r2SCAN predicts that hexagonal Ti3Fe2Sn3 (P-62m) has a unscreened plasma energy of free electrons of 2.31 eV, a least unscreened plasma energy over polarisations of 1.69 eV, a lowest plasmon of 16.19 eV, a sunlight absorbed by an opaque piece of 42 %, a daylight through a 10 nm film of 20 % and a width of hyperbolic range of 0.00 eV.